1. O vacancy near the interface of a-Al2O3 on In2O3(001) in the bixbyite (Ia-3) structure, 7.3 Å away from interface 1, within the bixbyite In2O3: HISS (remark: one site in one model; the same calculation in HSE06 missed its lab check) ε(+2/+1) relative to the valence band maximum of bixbyite In2O3 3.35 eV, ε(+1/0) relative to the valence band maximum of bixbyite In2O3 3.38 eV